First-principles data

A surface Ru atom (bonded to 9 Ru, and to F of the adsorbate; 1.2 Å below the adsorbate-free surface's top heavy atom) beside intact adsorbed CH3F on Ru(0001), with a quarter layer of O in hcp hollows (2×2) (coverage 0.99 per nm²) was studied in r2SCAN+rVV10, where its shortest bond length Ru-Ru equals 2.57 Å, its longest bond length Ru-Ru equals 2.71 Å and its bond length Ru-F (to the adsorbate) equals 2.33 Å.